Task: estimate the PW91 result for Zr2NC(11-20) surface [No. 166] (6.5 Å thick layer).
Answer: density of states within about 0.2 eV of the Fermi level 0.520 states/eV per atom

Task: estimate the PBEsol result for MnP-type platinum monogermanide(001) surface [No. 62] (12.1 Å thick layer).
Answer: density of states within about 0.2 eV of the Fermi level 0.338 states/eV per atom

Q: What does r2SCAN give for CuAu-type BiNa(110) surface (19.2 Å thick layer)?
A: The density of states within about 0.2 eV of the Fermi level is 0.431 states/eV per atom.

Task: estimate the PBE result for HfTi3CN3(11-20) surface [No. 160] (6.2 Å thick layer).
Answer: density of states within about 0.2 eV of the Fermi level 0.530 states/eV per atom

Q: What does PBE give for L10 CuNi (remark: doubtful)?
A: The density of states within about 0.2 eV of the Fermi level is 1.137 states/eV per atom.

Q: What does PBE give for EuTe [Fm-3m] (remark: doubtful)?
A: The density of states within about 0.2 eV of the Fermi level is 0.045 states/eV per atom and the spin polarisation near the Fermi level is 97.33 %.

Q: What does PBE give for Al4Ni(10-11) surface [No. 166] (4.9 Å thick layer)?
A: The density of states within about 0.2 eV of the Fermi level is 0.503 states/eV per atom.

Q: What does PBE give for a (010) surface slab of NiPdGeSi (~12 Å thick, indexed on the ordered crystal's axes, outermost Ge replaced by Sn)?
A: The density of states within about 0.2 eV of the Fermi level is 0.493 states/eV per atom.

Task: estimate the PBE result for indium(111) surface [No. 225] (10.7 Å thick layer).
Answer: density of states within about 0.2 eV of the Fermi level 0.393 states/eV per atom

Q: What does PBEsol give for NbTaN(11-20) surface [No. 156] (4.6 Å thick layer)?
A: The density of states within about 0.2 eV of the Fermi level is 0.754 states/eV per atom.

Task: estimate the PBE result for the (10-10) surface of MnPtTe2 [P-3m1] (7.4 Å film).
Answer: density of states within about 0.2 eV of the Fermi level 0.371 states/eV per atom, spin polarisation near the Fermi level 6.34 % and largest spin moment on one atom 4.202 μB

Task: estimate the LDA result for ReMoS3Se [No. 6].
Answer: density of states within about 0.2 eV of the Fermi level 0.521 states/eV per atom